Compound; Case; Theory; Remark; Stable charge state with the Fermi level at the VBM of monolayer WSe₂ [e]; Thermodynamically stable charge state q at EF = Ec of monolayer WSe₂ [e]
near-interfacial H_i defect in the a-HfO₂/single-layer WSe₂ heterostructure; 5.6 Å into the amorphous HfO2 from interface 2, bonded to 1 O at charge +1, bonded to 3 Hf at charge -1; HISS; "one site in one model; shallow levels aren't counted"; 1; -1